{"formula": "a-InGaZnO4 at a low density of 4.75 g/cm³", "case": "O atom (bonded to 2 In and 2 Zn at 1.98 to 2.13 Å), defect-free, melt-quenched sample 5", "xc": "HSE06 on r2SCAN geometries", "remark": "such values missed their lab check; a learned potential made the glass", "¹⁷O C_Q [MHz]": -2.78}